DFT results

Calculations on rhombohedral Cd1 Pb2 Se4 Sn1 (space group R3m, rhombohedral) with PBE0+SOC yield a volume of 27.1 Å³ per atom.